Ba3 Ca1 N6 Tc2 in P-3m1, No. 164
functional: DFT-HSE06
calculated band gap Eg: 2.0 eV

La1 Np2 S6 Tl3 in C2/m, No. 12
functional: r²SCAN+rVV10 shifted to the HSE06 gap
refractive index at 589 nm normal to the ab plane: 2.77
principal refractive index at 589 nm (30° from a): 3.13
refractive index at 589 nm in a direction 30° from the b axis: 3.36